Simulation summary

Crystal  Space group  Theory  Result
kotoite-type Ni3B2O6  -  r2SCAN+U  energy separation to the next valence band of the same spin 0.02 eV
C6H16Cu2N2O12  No. 2  HSE06 hybrid DFT  theoretical electronic band gap 4.40 eV
Sn2Pt9Y  No. 123  r2SCAN meta-GGA  unscreened free-electron (Drude) plasma energy 2.93 eV; smallest eigenvalue of the unscreened plasma frequency tensor 2.79 eV; lowest-energy plasmon 13.02 eV; solar absorptance at zero transmittance 43 %; visible light transmission (VLT) through a 10 nm film 12 %; hyperbolic bandwidth 0.00 eV
Cu2LiF5  No. 63  r2SCAN+U  average net Bader charge per Li atom 0.92 e; average net Bader charge per Cu atom 1.45 e; average net Bader charge per F atom -0.76 e
Nb2SrS4  No. 57  r2SCAN meta-GGA  nearest-neighbour Nb–S distance 2.46 Å; nearest-neighbour Sr–S distance 2.84 Å
Ir2La3Ge7  No. 65  r2SCAN meta-GGA  Fermi-level density of states g(E_F) in the presence of SOC 0.51 per eV per atom
ZnMg2Ca5  No. 55  r2SCAN meta-GGA  imaginary part of the interband dielectric function at 3 eV 2.9; imaginary part of the interband dielectric function at 5 eV 2.7
kravtsovite (Ag2PdS)  -  r2SCAN meta-GGA  ε′(633 nm) 7.6; imaginary permittivity ε″ at 633 nm 10
RuNiSb6  No. 12  r2SCAN meta-GGA  E_form -0.21 eV atom⁻¹
SeAtCl  No. 1  r2SCAN+rVV10  mean atomic volume 38.5 Å3/atom
AuPd2La5  No. 140  r2SCAN meta-GGA  log-log slope of magnetic moment versus volume 2.53; bulk modulus (K) 48.8 GPa
SnAs2Se4  No. 166  r2SCAN+rVV10  pressure coefficient of the band gap dE_g/dP -74.9 meV/GPa; theoretical ∂E_g/∂(ln V) 2.81 eV; theoretical logarithmic volume derivative of the minimum direct bandgap 5.71 eV; bulk modulus (K) 37.6 GPa
SnRb2Br2Cl2  No. 139  r2SCAN+rVV10  theoretical electronic band gap 1.54 eV
Hf2MgC  No. 194  r2SCAN meta-GGA  free-carrier plasma frequency 4.11 eV; RMS Fermi velocity 4.85 ×10⁵ m/s; resistivity–mean free path product (ρλ) 15.4 ×10⁻¹⁶ Ω m²; lowest plasma frequency ω_p 2.24 eV; maximum plasma frequency 4.78 eV; resistivity–mean free path product along the best axis 11.7 ×10⁻¹⁶ Ω m²
SnScCuSe3  No. 11  HSE06 hybrid DFT  theoretical smallest direct gap 1.73 eV; theoretical band gap including spin-orbit coupling 1.51 eV; theoretical lowest direct energy gap with spin–orbit effects 1.71 eV
Ni3ScAs2  No. 12  r2SCAN meta-GGA  free-carrier plasma frequency 2.31 eV; RMS Fermi velocity 2.37 ×10⁵ m/s; resistivity–mean free path product (ρλ) 23.6 ×10⁻¹⁶ Ω m²; lowest plasma frequency ω_p 1.75 eV; maximum plasma frequency 2.95 eV; resistivity–mean free path product along the best axis 16.4 ×10⁻¹⁶ Ω m²
Ta2CeSr2N6  No. 139  r2SCAN meta-GGA  average net Bader charge per Sr atom 1.51 e; average net Bader charge per Ce atom 2.11 e; average net Bader charge per Ta atom 2.45 e; average net Bader charge per N atom -1.67 e
epsilon-HfH2  No. 139  r2SCAN meta-GGA  imaginary part of the interband dielectric function at 0.5 eV 34; imaginary part of the interband dielectric function at 0.75 eV 33; imaginary part of the interband dielectric function at 1 eV 26; imaginary part of the interband dielectric function at 1.25 eV 25; imaginary part of the interband dielectric function at 1.5 eV 23; imaginary part of the interband dielectric function at 2 eV 17
C10H8F3LiN4O  No. 2  HSE06 hybrid DFT  theoretical electronic band gap 4.52 eV
ThPbLi2Br8  No. 2  r2SCAN+rVV10 shifted to the HSE06 gap  principal refractive index at 589 nm (31° from b) 1.92; n (λ = 589 nm, E at 44° to c) 1.99; n (λ = 589 nm, E at 46° to c) 2.01
CsAsP2O8  No. 148  r2SCAN meta-GGA  electron effective mass m* 1.60 m0
Cm2SiBr2  No. 164  HSE06 hybrid DFT  theoretical electronic band gap 0.00 eV
YZrSi2  Amm2  r2SCAN meta-GGA  stiffness matrix element C44 70.3 GPa; stiffness matrix element C55 55.9 GPa; stiffness matrix element C66 129 GPa
Ag3CsSeS  No. 156  r2SCAN+rVV10  occupation n_5p per Cs atom 6.0; normalized first moment of the occupied Cs 5p projected density of states about the VBM -8.09 eV; occupation n_4d per Ag atom 9.8; normalized first moment of the occupied Ag 4d projected density of states about the VBM -3.77 eV; occupation n_4p per Se atom 4.9; normalized first moment of the occupied Se 4p projected density of states about the VBM -2.16 eV
Bi2Rh2NbLa  No. 31  r2SCAN meta-GGA  E_form -0.64 eV atom⁻¹
VRh6Al  P4/mmm  r2SCAN meta-GGA  imaginary part of the interband dielectric function at 3 eV 17; imaginary part of the interband dielectric function at 5 eV 5.9
AlAg2AsSe4  No. 82  r2SCAN meta-GGA  non-SOC r2SCAN band gap 1.12 eV
In3La8  No. 12  r2SCAN meta-GGA  average Bader volume per La atom 30.2 Å^3; average Bader volume per In atom 38.9 Å^3
Rh4La2GeSi3  No. 115  r2SCAN meta-GGA  R at λ = 450 nm 44 %; R at λ = 550 nm 42 %; R at λ = 633 nm 53 %; R at λ = 650 nm 54 %
CsMn(HSO4)(SO4)·2H2O  No. 1  r2SCAN+U shifted to the HSE06 gap  E_onset (direct absorption, α = 1/μm) 7.44 eV; theoretical absorption threshold measured from the band-gap energy 1.81 eV; E_onset (direct absorption, α = 10/μm) 8.01 eV; coefficient of direct absorption for 589 nm light 0.00 per μm; ideal solar cell efficiency for a 0.5 μm thick absorber with direct absorption only 0.0 %
Sn3Tl2S6  No. 12  r2SCAN+rVV10  Fermi-level density of states g(E_F) in the presence of SOC 0.51 per eV per atom
Ta2Bi2CaO9  No. 12  r2SCAN meta-GGA  average net Bader charge per Ca atom 1.65 e; average net Bader charge per Bi atom 1.97 e; average net Bader charge per Ta atom 3.04 e; average net Bader charge per O atom -1.30 e